Formula & Case & Method & Remark & Result \\
\hline
single Al_Rh defect on a site 2.2 Å under the stepped (211) surface of Rh & - & rev-vdW-DF2 & - & vertical position of Al above the clean surface's outermost atoms -2.24 angstrom; Al displacement from the ideal lattice site 0.02 angstrom; shortest d(Al–Rh) 2.57 angstrom; Al Bader charge 1.99 e; largest shift in a host atom's position 0.05 angstrom \\
Al_Si in CoSi$_2$(111) (Si termination, depth 6.1 Å) & - & rev-vdW-DF2 & - & vertical position of Al above the clean surface's outermost atoms -6.08 angstrom; Al displacement from the ideal lattice site 0.01 angstrom; shortest d(Al–Co) 2.37 angstrom; shortest d(Al–Si) 2.68 angstrom; Al Bader charge 1.97 e; largest shift in a host atom's position 0.08 angstrom \\
Al in place of one Ni atom 4.0 Å below the ferromagnetic Ni(111) surface & - & rev-vdW-DF2 & - & vertical position of Al above the clean surface's outermost atoms -3.99 angstrom; Al displacement from the ideal lattice site 0.02 angstrom; shortest d(Al–Ni) 2.47 angstrom; Al Bader charge 1.94 e; change in the slab's magnetic moment -2.4 μB; largest shift in a host atom's position 0.05 angstrom \\
Ru(10-10) slab with a single Al-for-Ru substitution at 3.0 Å depth & - & rev-vdW-DF2 & - & vertical position of Al above the clean surface's outermost atoms -3.03 angstrom; Al displacement from the ideal lattice site 0.03 angstrom; shortest d(Al–Ru) 2.66 angstrom; Al Bader charge 1.92 e; largest shift in a host atom's position 0.03 angstrom \\
Al substituting for one Co atom at a depth of 3.0 Å in Co/Si-terminated CoSi(100) & - & rev-vdW-DF2 & - & vertical position of Al above the clean surface's outermost atoms -2.89 angstrom; Al displacement from the ideal lattice site 0.18 angstrom; shortest d(Al–Co) 2.48 angstrom; shortest d(Al–Si) 2.48 angstrom; Al Bader charge 2.00 e; largest shift in a host atom's position 0.35 angstrom \\
Al in place of one Ta atom in the top plane of the Ta(110) surface & - & rev-vdW-DF2 & - & vertical position of Al above the clean surface's outermost atoms 0.00 angstrom; Al displacement from the ideal lattice site 0.00 angstrom; shortest d(Al–Ta) 2.83 angstrom; Al Bader charge -0.03 e; largest shift in a host atom's position 0.10 angstrom \\
Al_Si in NbSi$_2$(10-12) (Si termination, depth 1.9 Å) & - & rev-vdW-DF2 & - & vertical position of Al above the clean surface's outermost atoms -1.96 angstrom; Al displacement from the ideal lattice site 0.07 angstrom; shortest d(Al–Si) 2.53 angstrom; shortest d(Al–Nb) 2.64 angstrom; Al Bader charge 1.20 e; largest shift in a host atom's position 0.09 angstrom \\
substitutional Al at the Ti site 4.6 Å below the Si/Ti-terminated C54-TiSi$_2$(131) surface & a < b < c setting & rev-vdW-DF2 & - & vertical position of Al above the clean surface's outermost atoms -4.57 angstrom; Al displacement from the ideal lattice site 0.03 angstrom; shortest d(Al–Si) 2.59 angstrom; Al Bader charge 1.49 e; largest shift in a host atom's position 0.19 angstrom \\
Al in place of one Si atom in the top plane of the Si-terminated hexagonal MoSi2(10-11) surface & - & rev-vdW-DF2 & - & vertical position of Al above the clean surface's outermost atoms 0.16 angstrom; Al displacement from the ideal lattice site 0.19 angstrom; shortest d(Al–Si) 2.58 angstrom; shortest d(Al–Mo) 2.75 angstrom; Al Bader charge 0.87 e; largest shift in a host atom's position 0.14 angstrom \\
Al in place of one Si atom 3.2 Å below the Si-terminated Mo3Si(110) surface & - & rev-vdW-DF2 & - & vertical position of Al above the clean surface's outermost atoms -3.22 angstrom; Al displacement from the ideal lattice site 0.01 angstrom; shortest d(Al–Mo) 2.67 angstrom; Al Bader charge 1.22 e; largest shift in a host atom's position 0.04 angstrom \\
Nb(110) slab with a single Al-for-Nb substitution at 4.6 Å depth & - & rev-vdW-DF2 & - & vertical position of Al above the clean surface's outermost atoms -4.56 angstrom; Al displacement from the ideal lattice site 0.01 angstrom; shortest d(Al–Nb) 2.86 angstrom; Al Bader charge -0.08 e; largest shift in a host atom's position 0.07 angstrom \\
Al in place of one Ru atom in the top plane of the Al/Ru-terminated RuAl(110) surface & - & rev-vdW-DF2 & - & vertical position of Al above the clean surface's outermost atoms 0.10 angstrom; Al displacement from the ideal lattice site 0.12 angstrom; Al–Al separation to the closest aluminum atom 2.69 angstrom; shortest d(Al–Ru) 2.82 angstrom; Al Bader charge 0.48 e; largest shift in a host atom's position 0.18 angstrom \\
Mo(110) slab with a single Al-for-Mo substitution at 2.1 Å depth & - & rev-vdW-DF2 & - & vertical position of Al above the clean surface's outermost atoms -2.14 angstrom; Al displacement from the ideal lattice site 0.02 angstrom; shortest d(Al–Mo) 2.73 angstrom; Al Bader charge 1.10 e; largest shift in a host atom's position 0.09 angstrom \\
Al in place of one Ti atom 2.2 Å below the Ti(0001) surface & - & rev-vdW-DF2 & magnetic, but relaxed without spin & vertical position of Al above the clean surface's outermost atoms -2.27 angstrom; Al displacement from the ideal lattice site 0.11 angstrom; shortest d(Al–Ti) 2.74 angstrom; Al Bader charge -0.90 e; largest shift in a host atom's position 0.11 angstrom \\
Al in place of one Rh atom 0.2 Å below the Al/Rh-terminated RhAl(110) surface & - & rev-vdW-DF2 & - & vertical position of Al above the clean surface's outermost atoms 0.16 angstrom; Al displacement from the ideal lattice site 0.35 angstrom; Al–Al separation to the closest aluminum atom 2.73 angstrom; shortest d(Al–Rh) 2.73 angstrom; Al Bader charge 0.62 e; largest shift in a host atom's position 0.28 angstrom \\
Al in place of one Ti atom 2.2 Å below the TiN(100) surface & - & rev-vdW-DF2 & - & vertical position of Al above the clean surface's outermost atoms -2.19 angstrom; Al displacement from the ideal lattice site 0.01 angstrom; shortest d(Al–N) 2.02 angstrom; Al Bader charge 2.41 e; largest shift in a host atom's position 0.12 angstrom \\